Simulation summary

Calculations on a (001) slab of RbSnCl3 (rubidium trichlorostannate) (space group No. 11) (film thickness 7.8 Å) with DFT (LDA) yield an ionization energy of 5.62 eV. Calculations on ordered Ta0.5Nb0.5Te4 (space group No. 89) with DFT-PBEsol yield a volume of 28.4 Å³/atom. Calculations on AgAlCdHgS4 (space group No. 40) with DFT-PBEsol yield a hole mass (harmonic mean over directions) of 0.302 m_e and an energy of mixing from AgCd2AlS4 and AgHg2AlS4 in the Ama2 structure of -2.266 meV/atom. With DFT-HSE06, we obtain for Au incorporated on the Ag sublattice in AgSn3Zr5 (space group No. 193) (1 out of 4) a density of states within about 0.4 eV of the Fermi level of 0.579 states/eV per atom. With DFT-PBEsol, we obtain for MoPt (space group P4/mmm) a density of states within about 0.2 eV of the Fermi level of 0.869 states/eV per atom and a mean Fermi velocity of 4.515 10⁵ m/s. Calculations on InNi2SbTiZr (space group No. 43) with PET-OMat-S (machine-learned potential) yield a transverse speed of sound in a polycrystal of 2.971 km/s and an elastic Debye temperature of 372.2 K. Calculations on a (100) slab of GaIr2Ti (space group No. 139) (film thickness 6.1 Å) with DFT-r2SCAN yield a mean distance to the nearest neighbour of 2.567 Å, a distance between the film's outermost nuclei of 4.843 Å and a shortest distance between two atoms of 2.503 Å. With MACE-MPA-0 (machine-learned potential), we obtain for CGaZr4 (space group No. 124) an elastic constant C44 of 55.44 GPa, a highest zone-centre vibration of the computed cell of 353.5 cm⁻¹, a Poisson's ratio (Hill average) of 0.347, a longitudinal speed of sound in a polycrystal of 4.860 km/s, a transverse speed of sound in a polycrystal of 2.354 km/s and an elastic Debye temperature of 301.7 K. With SevenNet-0 (machine-learned potential), we obtain for Rh4Ru (space group No. 87) a shear modulus (Hill average) of 46.18 GPa, a Young's modulus (Hill average) of 130.3 GPa, an elastic constant C11 of 292.0 GPa, an elastic constant C12 of 212.1 GPa, an elastic constant C13 of 227.3 GPa and an elastic constant C33 of 281.6 GPa. Calculations on AsS3Sc4 (space group No. 139) with DFT-PBEsol yield a density of states within about 0.4 eV of the Fermi level of 0.459 states/eV per atom. With DFT-PBEsol, we obtain for U2PtC2 (space group I4/mmm) a density of states within about 0.2 eV of the Fermi level of 1.762 states/eV per atom, a spin polarisation near the Fermi level of 65.92 % and a largest spin moment on one atom of 0.879 μB. Calculations on a (001) slab of NbO2 (niobium(IV) oxide) (space group No. 14) (film thickness 10.1 Å) with r2SCAN+rVV10 yield an ionization energy of 4.80 eV.